Simulation summary

conversion of adsorbed Ru(CH2CHCHCH2)(CO)3 and adsorbed oxygen into adsorbed Ru(CH2CHCHCH2)(CO)2 and adsorbed CO2 on Ru(0001) / harmonic transition-state theory on r²SCAN+rVV10//rev-vdW-DF2 (remark: the same calculation in rev-vdW-DF2 missed its lab check on barriers; the saddle is only one stage's, and another may be higher; DFT didn't follow the whole path) / log10 of the forward rate coefficient in s⁻¹ per surface site at 200 °C, for unit coverages of the reactants: -12.6 / log10 of the forward rate coefficient in s⁻¹ per surface site at 300 °C, for unit coverages of the reactants: -8.0 / log10 of the forward rate coefficient in s⁻¹ per surface site at 400 °C, for unit coverages of the reactants: -4.8 / lg(k_rev/s⁻¹) at 300 °C, site-normalised, unit coverages: 6.1
splitting of surface-bound HCOOH into surface-bound HCOO and H on the molybdenum (110) surface already carrying 2.3 cyclopentadienyl ligands per square nanometer, simulation cell of 1.75 nm² in the surface plane / harmonic transition-state theory on rev-vdW-DF2 (remark: this method missed its lab check on clean surfaces' barriers) / log10 kf(200 °C) in s⁻¹: 9.3 / log10 kf(300 °C) in s⁻¹: 9.9 / log10 kf(400 °C) in s⁻¹: 10.3 / lg(k_rev/s⁻¹) at 300 °C, site-normalised, unit coverages: -2.0